Task: estimate the r2SCAN+D3(BJ) result for substitutional In on the Ti site in ordered Zr0.5Ti0.5Se2 (P2/m, no. 10) (1 out of 4).
Answer: density of states within about 0.4 eV of the Fermi level 0.245 states/eV per atom

Task: estimate the GGA-PBEsol result for a neutral Ti-on-Pd antisite defect in Ti-Pd-Cu compound Ti2PdCu2 (P4/nmm, no. 129) (simulation box of 40 atoms).
Answer: density of states within about 0.4 eV of the Fermi level 0.718 states/eV per atom